Calculated properties

CaS₂ (No. 15)
functional: r2SCAN
ε(0): 11